Computed values

compound  space group  functional  DOS within ~0.2 eV of E_F [states/eV per atom]
Ta2InC  P6_3/mmc  PBE  0.424